r²SCAN+U predicts that K₂MoF₅ (C2/c) has an electrons per atom (filled shells, K 3p) of 6.0, a band centre from the valence band top (filled shells, K 3p) of -12.19 eV, an electrons per atom (filled shells, Mo 4d) of 3.8, a band centre from the valence band top (filled shells, Mo 4d) of -2.53 eV, an electrons per atom (filled shells, F 2p) of 5.7 and a band centre from the valence band top (filled shells, F 2p) of -4.15 eV.
r2SCAN meta-GGA gives Ti3Cu4 (I4/mmm) an electrons per atom (filled shells, Ti 3d) of 3.0, a band centre from the Fermi level (filled shells, Ti 3d) of -1.63 eV, an electrons per atom (filled shells, Cu 3d) of 9.7 and a band centre from the Fermi level (filled shells, Cu 3d) of -3.54 eV.
r2SCAN meta-GGA predicts that RbV₂SbO₈ (C2/m) has an electrons per atom (filled shells, Rb 4p) of 6.0, a band centre from the valence band top (filled shells, Rb 4p) of -7.82 eV, an electrons per atom (filled shells, V 3d) of 2.9, a band centre from the valence band top (filled shells, V 3d) of -2.85 eV, an electrons per atom (filled shells, Sb 5s) of 0.6 and a band centre from the valence band top (filled shells, Sb 5s) of -7.89 eV.
r2SCAN meta-GGA predicts that LaPt₃Ga₄ (P4/mmm) has an electrons per atom (filled shells, La 5d) of 2.0, a band centre from the Fermi level (filled shells, La 5d) of -2.75 eV, an electrons per atom (filled shells, La 4f) of 0.2, a band centre from the Fermi level (filled shells, La 4f) of -2.04 eV, an electrons per atom (filled shells, Pt 5d) of 9.0 and a band centre from the Fermi level (filled shells, Pt 5d) of -3.74 eV.
r²SCAN+rVV10 gives C₁₀H₈CdClN₃S (P1̄) an electrons per atom (filled shells, Cd 4d) of 10, a band centre from the valence band top (filled shells, Cd 4d) of -6.65 eV, an electrons per atom (filled shells, C 2p) of 2.7, a band centre from the valence band top (filled shells, C 2p) of -4.71 eV, an electrons per atom (filled shells, N 2p) of 3.8 and a band centre from the valence band top (filled shells, N 2p) of -4.20 eV.
r2SCAN meta-GGA predicts that YFe₄As₂ (P4₂/mnm) has an electrons per atom (filled shells, Y 4d) of 2.4, a band centre from the Fermi level (filled shells, Y 4d) of -2.96 eV, an electrons per atom (filled shells, Fe 3d) of 6.7, a band centre from the Fermi level (filled shells, Fe 3d) of -2.86 eV, an electrons per atom (filled shells, As 4s) of 1.6 and a band centre from the Fermi level (filled shells, As 4s) of -12.45 eV.
r²SCAN+U gives V3O4F2 (C2/m) an electrons per atom (filled shells, V 3d) of 3.0, a band centre from the valence band top (filled shells, V 3d) of -2.96 eV, an electrons per atom (filled shells, O 2p) of 4.9, a band centre from the valence band top (filled shells, O 2p) of -4.26 eV, an electrons per atom (filled shells, F 2p) of 5.6 and a band centre from the valence band top (filled shells, F 2p) of -6.42 eV.
r2SCAN meta-GGA gives Y₂RuRhZn (Imm2) an electrons per atom (filled shells, Y 4d) of 2.0, a band centre from the Fermi level (filled shells, Y 4d) of -2.25 eV, an electrons per atom (filled shells, Ru 4d) of 7.7, a band centre from the Fermi level (filled shells, Ru 4d) of -1.77 eV, an electrons per atom (filled shells, Rh 4d) of 8.5 and a band centre from the Fermi level (filled shells, Rh 4d) of -2.37 eV.
r²SCAN+rVV10 gives Fr₂HgCl₂F₂ (I4/mmm) an electrons per atom (filled shells, Hg 5d) of 9.9, a band centre from the valence band top (filled shells, Hg 5d) of -4.80 eV, an electrons per atom (filled shells, Cl 3p) of 5.6, a band centre from the valence band top (filled shells, Cl 3p) of -1.57 eV, an electrons per atom (filled shells, F 2p) of 5.8 and a band centre from the valence band top (filled shells, F 2p) of -1.79 eV.
r²SCAN+U gives MnSnO₄ (I4̄m2) an electrons per atom (filled shells, O 2p) of 5.0 and a band centre from the Fermi level (filled shells, O 2p) of -2.78 eV.
r2SCAN meta-GGA gives Ta₅NbMo₆ (Immm) an electrons per atom (filled shells, Ta 5d) of 3.9, a band centre from the Fermi level (filled shells, Ta 5d) of -2.06 eV, an electrons per atom (filled shells, Nb 4d) of 4.2, a band centre from the Fermi level (filled shells, Nb 4d) of -2.06 eV, an electrons per atom (filled shells, Mo 4d) of 5.3 and a band centre from the Fermi level (filled shells, Mo 4d) of -1.98 eV.
r2SCAN meta-GGA predicts that CrMnP₂ (Pmn2₁) has an electrons per atom (filled shells, Cr 3d) of 5.1, a band centre from the Fermi level (filled shells, Cr 3d) of -2.61 eV, an electrons per atom (filled shells, Mn 3d) of 5.6, a band centre from the Fermi level (filled shells, Mn 3d) of -3.34 eV, an electrons per atom (filled shells, P 3p) of 3.8 and a band centre from the Fermi level (filled shells, P 3p) of -4.20 eV.
r2SCAN meta-GGA gives Ba₃Mg₂Ag₄Zn₂ (P3̄m1) an electrons per atom (filled shells, Ba 5p) of 6.0, a band centre from the Fermi level (filled shells, Ba 5p) of -14.11 eV, an electrons per atom (filled shells, Ag 4d) of 9.9, a band centre from the Fermi level (filled shells, Ag 4d) of -5.14 eV, an electrons per atom (filled shells, Zn 3d) of 10 and a band centre from the Fermi level (filled shells, Zn 3d) of -7.50 eV.
r2SCAN meta-GGA gives YPd₆P₄ (P6̄m2) an electrons per atom (filled shells, Y 4d) of 2.1, a band centre from the Fermi level (filled shells, Y 4d) of -3.56 eV, an electrons per atom (filled shells, Pd 4d) of 9.2, a band centre from the Fermi level (filled shells, Pd 4d) of -3.91 eV, an electrons per atom (filled shells, P 3p) of 3.6 and a band centre from the Fermi level (filled shells, P 3p) of -4.77 eV.
r²SCAN+rVV10 predicts that LuMnInSe₃ (Cmcm) has an electrons per atom (filled shells, Lu 5d) of 2.0, an electrons per atom (filled shells, Lu 4f) of 14, a band centre from the valence band top (filled shells, Lu 4f) of -4.78 eV, an electrons per atom (filled shells, Mn 3d) of 5.4, a band centre from the valence band top (filled shells, Mn 3d) of -3.00 eV and an electrons per atom (filled shells, In 5s) of 1.9.
r2SCAN meta-GGA gives Co₅Ni₆Ir (Immm) an electrons per atom (filled shells, Co 3d) of 7.7, a band centre from the Fermi level (filled shells, Co 3d) of -3.01 eV, an electrons per atom (filled shells, Ni 3d) of 8.8, a band centre from the Fermi level (filled shells, Ni 3d) of -2.40 eV, an electrons per atom (filled shells, Ir 5d) of 8.1 and a band centre from the Fermi level (filled shells, Ir 5d) of -3.68 eV.
r²SCAN+rVV10 predicts that TlPaBr₆ (R3̄) has an electrons per atom (filled shells, Tl 6s) of 2.0, a band centre from the valence band top (filled shells, Tl 6s) of -3.25 eV, an electrons per atom (filled shells, Tl 6p) of 0.8, an electrons per atom (filled shells, Pa 6d) of 2.6, an electrons per atom (filled shells, Pa 5f) of 1.6 and a band centre from the valence band top (filled shells, Pa 5f) of -1.21 eV.
r2SCAN meta-GGA gives WPd12In3 (P4/mmm) an electrons per atom (filled shells, In 5p) of 1.9 and a band centre from the Fermi level (filled shells, In 5p) of -3.65 eV.
r2SCAN meta-GGA gives Y4Ni4Al (C2/m) an electrons per atom (filled shells, Y 4d) of 2.1, a band centre from the Fermi level (filled shells, Y 4d) of -2.04 eV, an electrons per atom (filled shells, Ni 3d) of 8.9, a band centre from the Fermi level (filled shells, Ni 3d) of -1.99 eV, an electrons per atom (filled shells, Al 3p) of 2.5 and a band centre from the Fermi level (filled shells, Al 3p) of -2.63 eV.
r2SCAN meta-GGA gives copper(II) hexafluorozirconate (P1̄) an electrons per atom (filled shells, Cu 3d) of 9.1, a band centre from the valence band top (filled shells, Cu 3d) of -2.10 eV, an electrons per atom (filled shells, Zr 4d) of 1.5, a band centre from the valence band top (filled shells, Zr 4d) of -5.07 eV, an electrons per atom (filled shells, F 2p) of 5.6 and a band centre from the valence band top (filled shells, F 2p) of -4.18 eV.
r²SCAN+rVV10 predicts that SrLaAgTe₃ (P2₁/m) has an electrons per atom (filled shells, Ag 4d) of 9.9, a band centre from the valence band top (filled shells, Ag 4d) of -4.05 eV, an electrons per atom (filled shells, La 5d) of 1.9, an electrons per atom (filled shells, La 4f) of 0.2, a band centre from the valence band top (filled shells, La 4f) of -1.25 eV and an electrons per atom (filled shells, Te 5s) of 1.8.
r²SCAN+U gives CeZrV₂O₆ (R3) an electrons per atom (filled shells, V 3d) of 3.3, a band centre from the valence band top (filled shells, V 3d) of -2.21 eV, an electrons per atom (filled shells, O 2p) of 4.9 and a band centre from the valence band top (filled shells, O 2p) of -4.99 eV.
r²SCAN+rVV10 gives Tl5Ca3Cl12 (P-62m) an electrons per atom (filled shells, Tl 6s) of 1.9, a band centre from the Fermi level (filled shells, Tl 6s) of -3.12 eV, an electrons per atom (filled shells, Tl 6p) of 0.8, an electrons per atom (filled shells, Cl 3p) of 5.6 and a band centre from the Fermi level (filled shells, Cl 3p) of -2.04 eV.
r2SCAN meta-GGA predicts that LaY₆Sc₂ (P6̄2m) has an electrons per atom (filled shells, Sc 3d) of 1.7 and a band centre from the Fermi level (filled shells, Sc 3d) of -0.72 eV.